Q: What does r2SCAN+rVV10 give for SrMnSb2 (#129)?
A: The net magnetic moment is 0.00 μB per atom.